{"formula": "InGaZnO₄ in a low-density amorphous state at 4.75 g/cm³", "case": "Ga atom (bonded to 4 O; 3.81 Å from the defect) at interstitial H (charge -1; as a hydroxyl; nearest metals Zn at 2.5 Å, In at 2.9 Å, Ga at 3.3 Å, Ga at 3.4 Å and Zn at 3.6 Å)", "xc": "LAK on r²SCAN geometries", "remark": "such values missed their lab check; a learned potential made the glass; it may ionize in a larger cell; metals trap two of the electrons, and in HSE06 such forms are almost never as stable as charge +1", "⁷¹Ga QCC (C_Q) [MHz]": -5.2}